compound; symmetry; method; product of resistivity and electron mean free path along the least favourable axis [×10⁻¹⁶ Ω m²]
AlB2Ir5Mg2; P4/mbm; r²SCAN; 23.7
IrRhZr; P63/mmc; r²SCAN; 16.9
NbRhB3; Cmcm; r²SCAN; 25.1
Y3ZnS2; Immm; r²SCAN; 26.5